According to HSE06 on r2SCAN geometries, an O atom (bonded to 2 In and 1 Ga at 1.88 to 2.10 Å) in amorphous In-Ga mixed oxide with a molar In-to-Ga ratio of 3:1 (defect-free, quenched sample 4) (remark: such values missed their lab check; a learned potential made the glass) has a C_Q(¹⁷O) of 6.45 MHz.
According to DFT-r2SCAN, an O atom (bonded to 1 In, 2 Ga and 1 Zn; 3.75 Å from the defect) at interstitial H (charge -1; as H on metal; nearest metals Zn at 1.6 Å, Ga at 2.6 Å, Ga at 2.7 Å, Ga at 3.1 Å and Ga at 3.1 Å) in amorphous mixed oxide of indium, gallium and zinc in the atomic proportions 2:3:1 (remark: such values missed their lab check; a learned potential made the glass; usually not the lowest form at this charge; the sign means little, as η is near 1) has a C_Q(¹⁷O) of -3.31 MHz and an electric-field-gradient (EFG) asymmetry η of 0.95.
At the HSE06 on r2SCAN geometries level, an O atom (neighbours Zn at 1.94 Å (which has 4 O), Ga at 1.99 Å (5 O), In at 2.19 Å (6 O), In at 2.37 Å (6 O); 1.52 Å from the defect) at an O vacancy (charge +2; the missing O was bonded to 3 In and 1 Zn; nearest metals Zn at 2.1 Å, In at 2.2 Å, In at 2.3 Å, In at 2.3 Å and Ga at 3.4 Å) in amorphous mixed oxide of indium, gallium and zinc in the atomic proportions 10:1:1 (remark: such values missed their lab check; a learned potential made the glass) shows a C_Q(¹⁷O) of -2.10 MHz and an electric-field-gradient (EFG) asymmetry η of 0.84.
At the LAK on r2SCAN geometries level, an O atom (bonded to 1 In and 2 Ga; 2.81 Å from the defect) at an O vacancy holding one H (charge +1; as H on metal; the missing O was bonded to 1 In, 1 Ga and 1 Zn; nearest metals Ga at 1.7 Å, Zn at 2.0 Å, In at 2.3 Å, Ga at 2.8 Å and Ga at 3.3 Å) in low-density a-InGaZnO4 (ρ = 5.53 g/cm³) (remark: such values missed their lab check; a learned potential made the glass; includes a lasting rearrangement of the glass) shows a C_Q(¹⁷O) of 5.77 MHz.